Simulation summary

harmonic transition-state theory on RPBE//rev-vdW-DF2 run on elementary step Ru(acac)2(CO)2(ads) → Ru(acac)(CO)2(ads) + acac(ads) on Al-precovered Ru(0001) (13.2 Al/nm²), 1.59 nm² cell, acac: acetylacetonate (remark: the surface itself rearranges; the search may have missed a lower arrangement of the layer; may be too fast, as any rise to the separated fragments isn't counted) finished: log10 k_f(200 °C) in s⁻¹ = 3.9, log10 k_f(300 °C) in s⁻¹ = 5.5, log10 k_f(400 °C) in s⁻¹ = 6.6, base-10 logarithm of the reactive sticking coefficient at 300 °C = -16.7